Simulation summary

formula  space group  case  method  result
Co5Cu  P-3m1  -0.8% equibiaxial strain in (0001)  PBE  εzz (z normal to the (0001) plane) 0.461 %
Mo4S7Se  Pm  -4.5% biaxial strain in the (001) plane  PBE+D3(BJ)  distance from Se to its farthest first-shell neighbor 2.501 Å; εzz (z normal to the (001) plane) 1.718 %
SrY2CoO5  Immm  +2.4% biaxial strain in the (001) plane  PBEsol  distance from O to its farthest first-shell neighbor 2.414 Å; εzz (z normal to the (001) plane) -1.484 %
Ta6C2N  P312  -  MACE-MPA-0 (machine-learned potential)  mean atomic volume 13.8 Å^3/atom